Relaxed structures from a DFT study of CF4 adsorbed on Pt(111)

They can include metastable forms and reference structures, such as a clean host or a free molecule. Learned potentials proposed many of the starting structures, and made any amorphous part.

A slab (CF4Pt76), relaxed in rev-vdW-DF2 with the first 38 atoms held:
81
Lattice="12.1874 0 0 -6.0937 10.5546 0 0 0 25" pbc="T T F"
Pt 0 0 6
Pt 4.811 0.555 6
Pt 9.622 1.111 6
Pt 2.245 1.667 6
Pt 7.056 2.222 6
Pt -0.321 2.777 6
Pt 4.49 3.333 6
Pt 9.301 3.889 6
Pt 1.924 4.444 6
Pt 6.735 5 6
Pt -0.641 5.555 6
Pt 4.169 6.111 6
Pt -3.207 6.666 6
Pt 1.604 7.222 6
Pt 6.414 7.777 6
Pt -0.962 8.333 6
Pt 3.849 8.888 6
Pt -3.528 9.444 6
Pt 1.283 9.999 6
Pt 3.207 0.37 8.283
Pt 8.018 0.926 8.283
Pt 0.641 1.481 8.283
Pt 5.452 2.037 8.283
Pt 10.263 2.592 8.283
Pt 2.886 3.148 8.283
Pt 7.697 3.703 8.283
Pt 0.321 4.259 8.283
Pt 5.132 4.814 8.283
Pt -2.245 5.37 8.283
Pt 2.566 5.925 8.283
Pt 7.377 6.481 8.283
Pt 0 7.036 8.283
Pt 4.811 7.592 8.283
Pt -2.566 8.147 8.283
Pt 2.245 8.703 8.283
Pt -5.132 9.258 8.283
Pt -0.321 9.814 8.283
Pt 4.49 10.369 8.283
Pt 1.607 0.184 10.543
Pt 6.417 0.738 10.543
Pt 11.229 1.294 10.544
Pt 3.852 1.849 10.543
Pt 8.662 2.404 10.542
Pt 1.287 2.961 10.543
Pt 6.097 3.515 10.543
Pt -1.278 4.072 10.542
Pt 3.532 4.627 10.544
Pt 8.342 5.182 10.541
Pt 0.967 5.738 10.543
Pt 5.776 6.294 10.543
Pt -1.599 6.849 10.542
Pt 3.211 7.405 10.544
Pt -4.167 7.961 10.542
Pt 0.645 8.515 10.543
Pt 5.455 9.072 10.543
Pt -1.921 9.627 10.544
Pt 2.89 10.182 10.543
Pt 0.009 0.008 12.838
Pt 4.82 0.564 12.837
Pt 9.631 1.119 12.838
Pt 2.254 1.675 12.837
Pt 7.065 2.23 12.838
Pt -0.311 2.786 12.837
Pt 4.499 3.341 12.838
Pt 9.31 3.895 12.832
Pt 1.933 4.452 12.838
Pt 6.743 5.008 12.835
Pt -0.632 5.563 12.836
Pt 4.178 6.119 12.838
Pt -3.198 6.675 12.831
Pt 1.613 7.23 12.837
Pt 6.423 7.785 12.837
Pt -0.953 8.341 12.837
Pt 3.858 8.896 12.837
Pt -3.519 9.452 12.837
Pt 1.292 10.007 12.837
F 9.616 4.369 16.244
F -3.105 6.486 16.224
F 7.518 4.967 16.306
C 8.754 5.282 16.703
F 8.801 5.307 18.037

A slab (CF4Pt76), relaxed in rev-vdW-DF2 with the first 38 atoms held:
81
Lattice="12.1874 0 0 -6.0937 10.5546 0 0 0 25" pbc="T T F"
Pt 0 0 6
Pt 4.811 0.555 6
Pt 9.622 1.111 6
Pt 2.245 1.667 6
Pt 7.056 2.222 6
Pt -0.321 2.777 6
Pt 4.49 3.333 6
Pt 9.301 3.889 6
Pt 1.924 4.444 6
Pt 6.735 5 6
Pt -0.641 5.555 6
Pt 4.169 6.111 6
Pt -3.207 6.666 6
Pt 1.604 7.222 6
Pt 6.414 7.777 6
Pt -0.962 8.333 6
Pt 3.849 8.888 6
Pt -3.528 9.444 6
Pt 1.283 9.999 6
Pt 3.207 0.37 8.283
Pt 8.018 0.926 8.283
Pt 0.641 1.481 8.283
Pt 5.452 2.037 8.283
Pt 10.263 2.592 8.283
Pt 2.886 3.148 8.283
Pt 7.697 3.703 8.283
Pt 0.321 4.259 8.283
Pt 5.132 4.814 8.283
Pt -2.245 5.37 8.283
Pt 2.566 5.925 8.283
Pt 7.377 6.481 8.283
Pt 0 7.036 8.283
Pt 4.811 7.592 8.283
Pt -2.566 8.147 8.283
Pt 2.245 8.703 8.283
Pt -5.132 9.258 8.283
Pt -0.321 9.814 8.283
Pt 4.49 10.369 8.283
Pt 1.607 0.183 10.543
Pt 6.418 0.738 10.543
Pt 11.228 1.293 10.542
Pt 3.853 1.849 10.543
Pt 8.663 2.405 10.543
Pt 1.287 2.96 10.542
Pt 6.098 3.516 10.543
Pt -1.28 4.072 10.542
Pt 3.533 4.627 10.542
Pt 8.342 5.183 10.543
Pt 0.966 5.739 10.542
Pt 5.777 6.294 10.543
Pt -1.601 6.85 10.543
Pt 3.211 7.404 10.543
Pt -4.166 7.96 10.543
Pt 0.644 8.516 10.543
Pt 5.455 9.07 10.543
Pt -1.921 9.627 10.543
Pt 2.889 10.182 10.543
Pt 0.009 0.008 12.837
Pt 4.82 0.564 12.837
Pt 9.631 1.119 12.837
Pt 2.255 1.674 12.837
Pt 7.065 2.23 12.837
Pt -0.312 2.785 12.832
Pt 4.5 3.341 12.837
Pt 9.31 3.896 12.837
Pt 1.935 4.452 12.832
Pt 6.744 5.008 12.837
Pt -0.633 5.564 12.834
Pt 4.179 6.119 12.837
Pt -3.198 6.674 12.838
Pt 1.613 7.23 12.837
Pt 6.424 7.785 12.837
Pt -0.953 8.341 12.838
Pt 3.858 8.896 12.837
Pt -3.519 9.451 12.837
Pt 1.292 10.007 12.837
F -0.046 2.945 16.248
F 1.681 4.28 16.245
F -0.339 5.107 16.276
C 0.437 4.106 16.702
F 0.451 4.09 18.036

A slab (CF4Pt76), relaxed in rev-vdW-DF2 with the first 38 atoms held:
81
Lattice="12.1874 0 0 -6.0937 10.5546 0 0 0 25" pbc="T T F"
Pt 0 0 6
Pt 4.811 0.555 6
Pt 9.622 1.111 6
Pt 2.245 1.667 6
Pt 7.056 2.222 6
Pt -0.321 2.777 6
Pt 4.49 3.333 6
Pt 9.301 3.889 6
Pt 1.924 4.444 6
Pt 6.735 5 6
Pt -0.641 5.555 6
Pt 4.169 6.111 6
Pt -3.207 6.666 6
Pt 1.604 7.222 6
Pt 6.414 7.777 6
Pt -0.962 8.333 6
Pt 3.849 8.888 6
Pt -3.528 9.444 6
Pt 1.283 9.999 6
Pt 3.207 0.37 8.283
Pt 8.018 0.926 8.283
Pt 0.641 1.481 8.283
Pt 5.452 2.037 8.283
Pt 10.263 2.592 8.283
Pt 2.886 3.148 8.283
Pt 7.697 3.703 8.283
Pt 0.321 4.259 8.283
Pt 5.132 4.814 8.283
Pt -2.245 5.37 8.283
Pt 2.566 5.925 8.283
Pt 7.377 6.481 8.283
Pt 0 7.036 8.283
Pt 4.811 7.592 8.283
Pt -2.566 8.147 8.283
Pt 2.245 8.703 8.283
Pt -5.132 9.258 8.283
Pt -0.321 9.814 8.283
Pt 4.49 10.369 8.283
Pt 1.607 0.184 10.543
Pt 6.417 0.738 10.543
Pt 11.228 1.294 10.543
Pt 3.852 1.849 10.543
Pt 8.662 2.404 10.542
Pt 1.286 2.961 10.543
Pt 6.097 3.516 10.543
Pt -1.279 4.071 10.542
Pt 3.532 4.627 10.543
Pt 8.341 5.182 10.542
Pt 0.967 5.738 10.542
Pt 5.776 6.294 10.543
Pt -1.6 6.85 10.542
Pt 3.211 7.405 10.543
Pt -4.167 7.961 10.542
Pt 0.645 8.515 10.543
Pt 5.455 9.071 10.543
Pt -1.921 9.627 10.543
Pt 2.89 10.182 10.543
Pt 0.009 0.008 12.837
Pt 4.82 0.564 12.837
Pt 9.631 1.119 12.837
Pt 2.254 1.675 12.837
Pt 7.065 2.23 12.837
Pt -0.312 2.785 12.837
Pt 4.499 3.341 12.837
Pt 9.309 3.896 12.833
Pt 1.933 4.452 12.837
Pt 6.743 5.008 12.837
Pt -0.632 5.563 12.832
Pt 4.178 6.119 12.837
Pt -3.199 6.675 12.832
Pt 1.612 7.23 12.837
Pt 6.423 7.785 12.837
Pt -0.953 8.341 12.837
Pt 3.857 8.896 12.837
Pt -3.519 9.452 12.837
Pt 1.292 10.007 12.837
F -0.993 5.282 16.243
F -2.694 6.65 16.247
F 9.16 4.493 16.262
C -2.235 5.477 16.696
F -2.225 5.485 18.03

A slab (CF4Pt76), relaxed in rev-vdW-DF2 with the first 38 atoms held:
81
Lattice="12.1874 0 0 -6.0937 10.5546 0 0 0 25" pbc="T T F"
Pt 0 0 6
Pt 4.811 0.555 6
Pt 9.622 1.111 6
Pt 2.245 1.667 6
Pt 7.056 2.222 6
Pt -0.321 2.777 6
Pt 4.49 3.333 6
Pt 9.301 3.889 6
Pt 1.924 4.444 6
Pt 6.735 5 6
Pt -0.641 5.555 6
Pt 4.169 6.111 6
Pt -3.207 6.666 6
Pt 1.604 7.222 6
Pt 6.414 7.777 6
Pt -0.962 8.333 6
Pt 3.849 8.888 6
Pt -3.528 9.444 6
Pt 1.283 9.999 6
Pt 3.207 0.37 8.283
Pt 8.018 0.926 8.283
Pt 0.641 1.481 8.283
Pt 5.452 2.037 8.283
Pt 10.263 2.592 8.283
Pt 2.886 3.148 8.283
Pt 7.697 3.703 8.283
Pt 0.321 4.259 8.283
Pt 5.132 4.814 8.283
Pt -2.245 5.37 8.283
Pt 2.566 5.925 8.283
Pt 7.377 6.481 8.283
Pt 0 7.036 8.283
Pt 4.811 7.592 8.283
Pt -2.566 8.147 8.283
Pt 2.245 8.703 8.283
Pt -5.132 9.258 8.283
Pt -0.321 9.814 8.283
Pt 4.49 10.369 8.283
Pt 1.607 0.183 10.543
Pt 6.417 0.739 10.543
Pt 11.228 1.293 10.543
Pt 3.852 1.85 10.544
Pt 8.662 2.405 10.543
Pt 1.286 2.96 10.543
Pt 6.097 3.516 10.543
Pt -1.28 4.07 10.543
Pt 3.532 4.627 10.543
Pt 8.342 5.182 10.544
Pt 0.965 5.738 10.541
Pt 5.777 6.293 10.543
Pt -1.601 6.85 10.542
Pt 3.211 7.405 10.542
Pt -4.166 7.96 10.543
Pt 0.644 8.516 10.542
Pt 5.456 9.071 10.543
Pt -1.922 9.627 10.543
Pt 2.889 10.182 10.544
Pt 0.009 0.008 12.837
Pt 4.819 0.564 12.837
Pt 9.63 1.119 12.837
Pt 2.254 1.674 12.838
Pt 7.064 2.23 12.837
Pt -0.312 2.785 12.837
Pt 4.499 3.341 12.838
Pt 9.309 3.896 12.837
Pt 1.934 4.451 12.834
Pt 6.744 5.008 12.837
Pt -0.634 5.563 12.832
Pt 4.178 6.119 12.837
Pt -3.199 6.674 12.837
Pt 1.613 7.231 12.832
Pt 6.423 7.785 12.837
Pt -0.954 8.341 12.837
Pt 3.857 8.896 12.837
Pt -3.519 9.452 12.837
Pt 1.291 10.008 12.837
F -0.409 5.864 16.247
F 1.492 6.937 16.242
F 1.47 4.755 16.293
C 0.847 5.863 16.706
F 0.833 5.894 18.04

A slab (CF4Pt76), relaxed in rev-vdW-DF2 with the first 38 atoms held:
81
Lattice="12.1874 0 0 -6.0937 10.5546 0 0 0 25" pbc="T T F"
Pt 0 0 6
Pt 4.811 0.555 6
Pt 9.622 1.111 6
Pt 2.245 1.667 6
Pt 7.056 2.222 6
Pt -0.321 2.777 6
Pt 4.49 3.333 6
Pt 9.301 3.889 6
Pt 1.924 4.444 6
Pt 6.735 5 6
Pt -0.641 5.555 6
Pt 4.169 6.111 6
Pt -3.207 6.666 6
Pt 1.604 7.222 6
Pt 6.414 7.777 6
Pt -0.962 8.333 6
Pt 3.849 8.888 6
Pt -3.528 9.444 6
Pt 1.283 9.999 6
Pt 3.207 0.37 8.283
Pt 8.018 0.926 8.283
Pt 0.641 1.481 8.283
Pt 5.452 2.037 8.283
Pt 10.263 2.592 8.283
Pt 2.886 3.148 8.283
Pt 7.697 3.703 8.283
Pt 0.321 4.259 8.283
Pt 5.132 4.814 8.283
Pt -2.245 5.37 8.283
Pt 2.566 5.925 8.283
Pt 7.377 6.481 8.283
Pt 0 7.036 8.283
Pt 4.811 7.592 8.283
Pt -2.566 8.147 8.283
Pt 2.245 8.703 8.283
Pt -5.132 9.258 8.283
Pt -0.321 9.814 8.283
Pt 4.49 10.369 8.283
Pt 1.609 0.183 10.542
Pt 6.418 0.739 10.543
Pt 11.229 1.295 10.541
Pt 3.853 1.85 10.543
Pt 8.662 2.406 10.542
Pt 1.287 2.961 10.543
Pt 6.097 3.516 10.544
Pt -1.28 4.072 10.543
Pt 3.531 4.627 10.544
Pt 8.342 5.183 10.543
Pt 0.965 5.738 10.544
Pt 5.776 6.293 10.543
Pt -1.6 6.849 10.544
Pt 3.21 7.403 10.543
Pt -4.165 7.96 10.543
Pt 0.645 8.515 10.544
Pt 5.456 9.07 10.542
Pt -1.92 9.627 10.543
Pt 2.889 10.182 10.542
Pt 0.011 0.008 12.83
Pt 4.82 0.564 12.837
Pt 9.63 1.12 12.833
Pt 2.255 1.675 12.837
Pt 7.065 2.23 12.838
Pt -0.311 2.786 12.837
Pt 4.499 3.341 12.837
Pt 9.31 3.897 12.837
Pt 1.934 4.452 12.837
Pt 6.745 5.008 12.838
Pt -0.632 5.563 12.837
Pt 4.179 6.119 12.838
Pt -3.198 6.674 12.838
Pt 1.613 7.23 12.838
Pt 6.424 7.785 12.837
Pt -0.953 8.341 12.838
Pt 3.858 8.896 12.833
Pt -3.518 9.452 12.837
Pt 1.292 10.007 12.838
F 10.293 1.044 16.245
F 5.984 10.341 16.22
F 4.003 9.425 16.276
C 4.738 10.46 16.692
F 4.769 10.476 18.026
